Hf3S5TaTe3 (No. 156) was studied in HSEsol, where its density of states within about 0.4 eV of the Fermi level equals 0.264 states/eV per atom.